Simulation summary

We ran DFT-r2SCAN on interstitial nitrogen (N<sub>i</sub>) diffusion in Ti (titanium) (space group P6<sub>3</sub>/mmc) (at the highest saddle for diffusion in three dimensions, N next to 5 Ti) and found that its vibrational energy ħω of N in the fixed host (lower of two modes across the path) is 50 meV and its vibrational energy ħω of N in the fixed host (higher of two modes across the path) is 83 meV.

When an H atom (neighbours Zn at 1.69 Å (which has 3 O), Ga at 1.76 Å (4 O); nearest O at 2.56 and 2.65 Å) at an O vacancy holding one H (charge 0; as H on metal; the missing O was bonded to 1 In, 1 Ga and 1 Zn; nearest metals Ga at 1.9 Å, Zn at 2.0 Å, In at 2.1 Å, In at 3.2 Å and In at 3.2 Å) in amorphous In-Ga-Zn oxide (In:Ga:Zn = 2:3:1) is calculated with HSE06 on r²SCAN geometries (remark: not checked against measurements; a learned potential made the glass; it may ionize in a larger cell; this form is never the stable one in HSE06), the isotropic ¹H hyperfine coupling is 55.7 MHz, the principal ¹H hyperfine value (smallest in size) is 48.3 MHz, the principal ¹H hyperfine value (middle in size) is 50.1 MHz and the principal ¹H hyperfine value (largest in size) is 68.8 MHz.

We ran transition-state theory with Eckart tunneling on PW6B95-D3(BJ)//ωB97X-D3(BJ) on the reaction HfI<sub>4</sub>(g) + SiH<sub>2</sub>Cl<sub>2</sub>(g) → Hf(SiHCl<sub>2</sub>)I<sub>3</sub>(g) + HI(g) (remark: not checked against measurements) and found that its log10 of the rate constant in cm³ molecule⁻¹ s⁻¹ (100 °C, high-pressure limit) is -36.5, its log10 of the rate constant in cm³ molecule⁻¹ s⁻¹ (200 °C, high-pressure limit) is -31.8, its log10 of the rate constant in cm³ molecule⁻¹ s⁻¹ (300 °C, high-pressure limit) is -28.7 and its log10 of the rate constant in cm³ molecule⁻¹ s⁻¹ (400 °C, high-pressure limit) is -26.5.

When sphalerite-type GaN with Be and Zr occupying 8.33% and 8.33% of the cation sublattice, respectively (stress-free, one quasi-random Ga40Be4Zr4N48 cell) is calculated with DFT (LDA) (remark: the same calculation in HSE06 missed its lab check), the calculated band gap (counting any defect levels) is 2.1 eV.

We ran G₀W₀@r²SCAN + r²SCAN relaxation energies on interstitial Pd in α-TeO2 (space group P41212) (remark: a lower state may be missing; less sure for a partly filled d or f shell; the host's gap may be too narrow; not converged with the cell's size; not checked against measurements) and found that its transition level above valence band (+2/+1) is 2.03 eV and its transition level above valence band (+1/0) is 2.33 eV.

We ran RPBE//r²SCAN+rVV10 on the reaction Ga(CH3)3(g) → Ga(CH3)2* + CH3* (dissociative adsorption; Ga(CH3)2 goes to the N atom and CH3 to the Ga atom) at two bonded surface atoms (bare Ga and bare N) on Si-substituted bare GaN(10-10) (single Si, nearest same-type top-layer site not bonded to the reaction site) (1.32 nm² cell) (remark: not checked against measurements) and found that its reaction energy (from the separated reactants to the product) is -1.24 eV.

When a C<sub>i</sub> center in WSi<sub>2</sub> (tungsten disilicide) (space group I4/mmm) (most stable site, C next to 3 Si and 2 W) is calculated with DFT-r2SCAN, the vibrational energy ħω of C in the fixed host (lowest of three modes) is 67 meV, the vibrational energy ħω of C in the fixed host (middle of three modes) is 83 meV and the vibrational energy ħω of C in the fixed host (highest of three modes) is 97 meV.

When the etch step (*O)2SiF2 + H2O(g) → (*O)SiF2(OH) + *OH (H2O breaking the Si-O back bond; once the site has reacted with 1 HF) on a-SiO<sub>2</sub> with a free-OH surface coverage of 1.4 groups/nm² (at the Si that starts bonded to F at 1.58, F at 1.58, O at 1.59 and O at 1.61 Å, whose 1.61 Å bond breaks, 1.45 nm² cell) is calculated with r²SCAN+rVV10 (remark: not checked against measurements; one patch of a glass that a learned potential made; one site of one small amorphous model; the surface is metastable, as it has a lower form), the adsorption energy before reaction (negative if bound) is -0.52 eV and the reaction energy (from the separated reactants to the product) is -0.83 eV.

We ran r²SCAN with HSE06 band edges + a hydrogenic model with r²SCAN's band mass on a Li<sub>i</sub> center in YAl<sub>3</sub>N<sub>4</sub> (space group Cm) (an ordered alloy, in the growth that favours it most, with chemical potentials relative to the elements of 0 eV for Li) (remark: a lower state may be missing; not checked against measurements) and found that its formation energy with Fermi level at valence band top (charge 0) is 1.46 eV.

When Li on Al's site in wurtzite AlN (space group P63mc) (charge 0, spin 1, about Cs symmetry, nucleus: N with 4 Al at 1.89 Å, 2.9 Å from the atom with the most spin, mean of 5 alike) is calculated with DFT-HSE06, the isotropic ¹⁴N hyperfine coupling a is 1.54 MHz, the axial ¹⁴N hyperfine coupling b (A∥ = a + 2b) is 1.29 MHz, the quadrupole coupling eQVzz/h of ¹⁴N is 0.22 MHz, the field-gradient asymmetry η is 0.35, the net spin on the atom (in its Voronoi cell) is 0.044 electrons and the net s spin on the atom (in its PAW sphere) is 0.002 electrons.

We ran LAK on r²SCAN geometries on Br_S-doped wurtzite CdS (P63mc, 6.25% of S sites, 1.2×10²¹ cm⁻³) (periodic array of neutral dopants, at the undoped r2SCAN+rVV10 lattice, no spin-orbit coupling) (remark: the same calculation in HSE06 missed its lab check) and found that its Fermi level above the valence band edge is 3.202 eV, its rise of the absorption edge is 1.436 eV, its optical effective mass of the electrons is 0.517 m_e and its unscreened plasma energy is 1.82 eV.

We ran HSE06-D3(BJ)//r²SCAN+rVV10 on the reaction Al(SCH3)* + F* + CH3SH(g) → Al(SCH3)2* + HF(g) at a top Al atom (originally bonded to 6 F) on α-AlF<sub>3</sub>(01-12), six-coordinated site (1.92 nm² cell) (remark: not checked against measurements) and found that its reaction energy of the ligand's uptake is 0.51 eV.

We ran r²SCAN ΔSCF on HSE06 geometries on an O atom (bonded to 4 Hf at 2.05 to 2.37 Å; 2.3 Å from the defect's centre; 2.4 Å into the amorphous HfO2 from the interface) at interstitial H (charge -1; 3.5 Å into the amorphous HfO2 from the interface) in a stack of HfO<sub>2</sub> on Al<sub>2</sub>O<sub>3</sub> (both amorphous) (remark: atoms' shifts narrowly missed their lab check; one small model of the interface; includes a wider rearrangement of the stack) and found that its core-level O 1s binding-energy shift (relative to the mean line inside the amorphous HfO2 without the defect) is 0.15 eV.

We ran PBEsol on r²SCAN geometries on an extra Co atom in amorphous Hf2Si2O5N2 (mean over cells' lowest sites) (remark: not checked against measurements; a learned potential made the glass; charge or spin leaves the guest in some cells; this method may prefer other sites) and found that its transition level above valence band (+3/+2) is 0.14 eV.

We ran RPBE at r²SCAN's lattice on the C<sub>P</sub>–Si<sub>In</sub> complex in zinc-blende indium(III) phosphide (charge 0, C3v symmetry, local vibrational mode: the 3rd highest of 6 found about its light atoms, 2-fold degenerate) (remark: further local modes may be missing) and found that its harmonic wavenumber (64-site cell, one k-point) is 370 cm-1.

When a Sc<sub>Y</sub> center in cubic yttria (space group Ia-3) (on the Y site with 6 O neighbours at a mean 2.28 Å, net spin 1 μB at charge +1 and 0 μB at charge 0) is calculated with HISS, the mass-weighted displacement ΔQ between the charge states (+1/0) is 2.87 amu^½ Å and the largest displacement of an atom between the charge states (+1/0) is 0.21 Å.

We ran DD-PBE0 on HSE06 geometries on a Pt<sub>Mg</sub> center in B1 magnesia (charge +1, spin 1/2, about D4h symmetry, nucleus: Mg with 6 O at 2.07 to 2.15 Å, 3.01 Å from the atom with the most spin, mean of 8 alike) (remark: the isotropic part lacks core polarization) and found that its isotropic ²⁵Mg hyperfine coupling a is 0.66 MHz and its axial ²⁵Mg hyperfine coupling b (A∥ = a + 2b) is -0.12 MHz.

When an In atom (bonded to 5 O; to 6 O without the defect; 2.39 Å from the defect) at an O vacancy holding one H (charge -1; as H on metal; the missing O was bonded to 2 In and 2 Zn; nearest metals Zn at 1.7 Å, Zn at 2.0 Å, In at 2.3 Å, In at 2.4 Å and Ga at 3.5 Å) in In-Ga-Zn oxide (amorphous, 5:1:3 metal atomic ratio) is calculated with LAK on r²SCAN geometries (remark: such values missed their lab check, which had only other elements; a learned potential made the glass; it may ionize in a larger cell; metals trap two of the electrons, and in HSE06 such forms are almost never as stable as charge +1; the sign means little, as η is near 1), the quadrupole coupling C_Q of ¹¹⁵In is -169 MHz.

We ran r²SCAN ΔSCF on r²SCAN+rVV10 geometries on a surface Zn atom (bonded to 3 O, and to O of the adsorbate; 1.4 Å below the adsorbate-free surface's top heavy atom) beside the adsorbed product of the step O-SnMe(NMe2)2* + H2O → O-SnMe(NMe2)(OH)* + HNMe2 (earlier: SnMe(NMe2)3 binds at O-H and loses NMe2 as HNMe2) on hydroxylated wurtzite ZnO(0001) surface with 5.6 OH per nm² in bridge sites (coverage 0.92 per nm²) (remark: its lab check passed, but had no case like this; the slab has an unscreened polarization field; the slab's own field lowers the top's lines by roughly 0.2 eV against the substrate's; the product may have lower forms) and found that its core-level Zn 2p3/2 binding-energy shift (relative to the substrate's own line) is 0.10 eV and its initial-state part of the Zn 2p3/2 shift (relative to the substrate's own line) is 0.00 eV.

We ran DFT-r2SCAN on an In atom (bonded to 6 O; to 5 O without the defect; 2.83 Å from the defect) at an O vacancy holding one H (charge -1; as H on metal; the missing O was bonded to 2 In and 1 Ga; nearest metals In at 1.9 Å, In at 1.9 Å, Ga at 1.9 Å, In at 3.3 Å and Ga at 3.5 Å) in a-InGaO (In:Ga = 1:2) (remark: such values missed their lab check, which had only other elements; a learned potential made the glass; metals trap two of the electrons, and in HSE06 such forms are almost never as stable as charge +1) and found that its quadrupole coupling C_Q of ¹¹⁵In is 278 MHz and its field-gradient asymmetry η is 0.18.

When a Cl atom (bonded to W) of intact adsorbed WCl5 on clean Cu(111) (coverage 1.14 per nm²) is calculated with r²SCAN ΔSCF on r²SCAN+rVV10 geometries (remark: not checked against measurements; may be in another magnetic state; a charge-transfer final state, so the main line may lie higher), the core-level Cl 2p3/2 binding-energy shift (relative to Cl bonded to H in gaseous HCl, after adding the adsorbate-free surface's work function) is -5.68 eV and the final-state (screening) part of the Cl 2p3/2 shift (relative to Cl bonded to H in gaseous HCl, after adding the adsorbate-free surface's work function) is -5.13 eV.

We ran PBEsol on r²SCAN geometries on a V<sub>Ru</sub><sup>0</sup> center in Ru<sub>2</sub>Al<sub>3</sub> (space group I4/mmm) (rich limits set by the pure elements or spontaneous vacancies, ignoring other compounds) (remark: not checked against measurements) and found that its formation energy (Ru-rich) is 2.42 eV and its formation energy (Al-rich) is 0.74 eV.

We ran DFT-r2SCAN on a Zn atom (bonded to 4 O; 3.14 Å from the defect) at interstitial H (charge -1; as a hydroxyl; nearest metals Zn at 2.4 Å, Ga at 2.4 Å, Ga at 2.6 Å, Ga at 2.8 Å and Zn at 3.1 Å) in amorphous In-Ga-Zn oxide (In:Ga:Zn = 1:3:6) (remark: such values missed their lab check; a learned potential made the glass; metals trap two of the electrons, and in HSE06 such forms are almost never as stable as charge +1) and found that its quadrupole coupling C_Q of ⁶⁷Zn is -14.0 MHz and its field-gradient asymmetry η is 0.76.

When adsorbed CH<sub>3</sub>CH<sub>2</sub>I → adsorbed C<sub>2</sub>H<sub>5</sub> + adsorbed I on Ru(0001) bearing 1.9 adsorbed chd per nm² (1.59 nm² cell, chd: 1,3-cyclohexadiene) is calculated with r²SCAN+rVV10//rev-vdW-DF2 (remark: the same calculation in rev-vdW-DF2 missed its lab check on clean surfaces' barriers; further bonds break past the saddle), the activation barrier from the adsorbed reactant is 0.17 eV and the reverse activation barrier from the separately adsorbed products is 1.85 eV.

When a Ge<sub>S</sub> center in Zn<sub>4</sub>SeS<sub>3</sub> (space group P-43m) (an ordered alloy) is calculated with DFT-r2SCAN, the distance from the Ge atom to its nearest neighbour, S (charge +4) is 2.50 Å, the displacement of the Ge atom from the lattice site (charge +4) is 1.64 Å, the distance from the Ge atom to its nearest neighbour, Zn (charge -2) is 2.29 Å and the displacement of the Ge atom from the lattice site (charge -2) is 0.01 Å.

We ran ωB97M-V with measured sublimation enthalpies and rev-vdW-DF2's formation energy of the solid on the reaction Ti(CH3CH(CH3)O)4(g) + 2 SiH4(g) → TiSi2(s) + 3 CH3C(CH3)O(g) + C2H2(g) + CO(g) + 8 H2(g) (remark: this method missed its lab check) and found that its reaction enthalpy at 298 K is 7.70 eV.

When the band of the antisymmetric Hf-O stretch of OH bonded to two Hf (3 modes per cell) at the reacting site after the step O-H* + HfCl4 → O-HfCl3* + HCl on hydroxylated monoclinic HfO<sub>2</sub>(001) slab carrying 7.6 bridging OH groups per square nanometer (1.1 nm² cell) is calculated with r²SCAN+rVV10 (remark: such values missed their lab check in r2SCAN+rVV10; the product may have lower forms; less sure, as it couples to atoms that were held), the harmonic wavenumber (intensity-weighted mean) is 553 cm-1 and the harmonic wavenumber with D in place of H is 533 cm-1.

We ran B2GP-PLYP-D3(BJ)//ωB97X-D3(BJ) on gaseous CoCp(C2Me2) (name: (2-butyne)(cyclopentadienyl)cobalt) (remark: not checked against measurements; spin-contaminated) and found that its anion vertical detachment energy is 1.39 eV.

We ran PBEsol on r²SCAN geometries on dissolved Sb in ZrSi<sub>2</sub> (zirconium disilicide) (space group Cmcm) (rich limits set by the pure elements or spontaneous vacancies, ignoring other compounds) (remark: the same calculation in r2SCAN missed its lab check) and found that its equilibrium activation energy of diffusion by Si vacancies, from its most stable site (Zr-rich) is 0.75 eV and its equilibrium activation energy of diffusion by Si vacancies, from its most stable site (Si-rich) is 1.89 eV.

We ran PBEsol ΔSCF on r²SCAN+rVV10 geometries on a C atom (bonded to 3 H and C; one of 4 alike) of intact adsorbed Hf(NEtMe)4 on clean Ir(111) (coverage 0.63 per nm²) (remark: its lab check passed, but had no case like this; the hole is probably overscreened in this small cell; a charge-transfer final state, so the main line may lie higher) and found that its core-level C 1s binding energy (from the Fermi level, calibrated to one measured line) is 285.06 eV.

We ran DD-RSH-CAM on a Ti<sub>Ga</sub> center in Ga<sub>7</sub>AlAs<sub>8</sub> (space group F-43m) (an ordered alloy, on the 24g site with 4 As neighbours at a mean 2.46 Å) (remark: this method missed its lab check on levels) and found that its zero phonon line (hole capture at charge -1) is 1.24 eV, its relaxation energy (hole capture at charge -1) is 0.11 eV, its mean phonon energy (hole capture at charge -1) is 29 meV, its lower bound on the Huang Rhys factor (hole capture at charge -1) is 3.7, its classical barrier to nonradiative capture (hole capture at charge -1) is 3.04 eV and its emission peak if radiative (hole capture at charge -1) is 1.14 eV.

We ran rev-vdW-DF2 on the reaction dmbd* → CH3C(CH)C(CH2)CH3* + H* on Al/Ru-terminated RuAl(110) (dmbd: 2,3-dimethylbutadiene) (remark: not checked against measurements) and found that its reaction energy (each species adsorbed separately) is -0.06 eV.